First-principles data

According to r²SCAN+rVV10, the (110) surface plane of CoMn3 (Fm-3m) (6.0-Å-thick slab) (remark: doubtful) has a spin polarisation near the Fermi level of -28.07 %.

At the r²SCAN+D4 level, the (010) surface of Ga2AlB2P5 (Cm) (5.3 Å film) shows an ionization energy of 5.58 eV.